Si3O4 (space group P21/c, monoclinic) was studied in rVV10 (remark: without LO-TO splitting), where its highest Γ-point phonon frequency equals 852 cm⁻¹. Within evGW0@r2SCAN, Ag2InGaTeSe3 (space group P1, triclinic) is found to have a theoretical energy gap of 1.03 eV. CsKZnSiTe4 (space group I222, orthorhombic) was studied in PET-OMat-S+D3(BJ) (machine-learned potential), where its bulk modulus B equals 22 GPa. YAg3Ge (space group P4mm) was studied in HSE06 hybrid DFT, where its density of electronic states g(E) within roughly 0.2 eV on either side of the Fermi level equals 0.402 states/eV per atom. Within r2SCAN+SOC, ScPtPd2 (space group P4/mmm, tetragonal) (at a pressure of 10 GPa) is found to have a volume of 14.9 Å³ per atom. Within PET-MAD-S 1.6 (machine-learned potential), Sc3AuZn3Si2 (space group P-62m) is found to have a volume of 16.9 Å³ per atom. Sr2Na2AsPO8 (space group Amm2) was studied in AM05 (remark: doubtful: it includes the strain energy of another functional's geometry), where its formation energy per atom equals -2.28 eV per atom. Within GGA-PBEsol, full-Heusler Sr2AuBi (remark: without LO-TO splitting) is found to have a highest Γ-point phonon frequency of 118 cm⁻¹. Ti3S5Se (space group Cm, monoclinic) (fixed Ge3S5Se cell) was studied in HISS+SOC, where its theoretical minimum direct band gap equals 0.948 eV. NbGaN2 (space group P3m1) was studied in PET-MAD-S 1.6 (machine-learned potential), where its elastic stiffness coefficient c44 equals 60.27 GPa, its ν_VRH equals 0.327, its v_L (polycrystal) equals 7.108 km/s, its S-wave velocity of the polycrystalline material equals 3.604 km/s and its Debye temperature from elastic constants equals 521.2 K. ZrTi (space group P-3m1) (2 + 2 superlattice) was studied in GGA-PBEsol, where its volume equals 19.6 Å³ per atom. Sr2HFCl2 (space group P-4m2, tetragonal) was studied in TPSS, where its volume equals 19.8 Å³ per atom.